Computed values

Task: estimate the PBEsol ΔSCF on r2SCAN+rVV10 geometries result for a surface Hf atom (bonded to 5 O, and to N of the adsorbate; 0.9 Å below the adsorbate-free surface's top heavy atom) beside intact adsorbed N2O on bare monoclinic-phase HfO2 (001) substrate (θ = 0.95 nm⁻²) (remark: its lab check passed, but had no case like this; the surface is metastable, as it has a lower form; its calibration, in a metal, may not carry over; less sure for a transition metal in a compound).
Answer: BE(Hf 4f7/2) relative to E_vac of the surface prior to adsorption (single-line experimental calibration) 22.07 eV